Simulation summary

Formula, Space group, Case, Theory, Result
BaHf3O9Sr2, P4/mmm, -, GGA-PBEsol, a 4.115 Å; unit-cell parameter c 12.35 Å
Al5BN6, R3, "substitutional iron impurity at the aluminum site (Fe_Al) (site 3 of 3), sublattice concentration 1/20", GGA-PBEsol, a 5.255 Å; unit-cell parameter c 14.51 Å; mean dopant-site bond length (CN = 4) 1.965 Å; lattice volume change on a per-atom basis 0.307 %
ordered Ge0.2Si0.8, Cm, -, GGA-PBE, a 12.96 Å; cell parameter along the b axis 3.910 Å; unit-cell parameter c 9.573 Å
Cd3Hg3S2Se4, P3m1, -, r²SCAN, a 4.302 Å; unit-cell parameter c 21.06 Å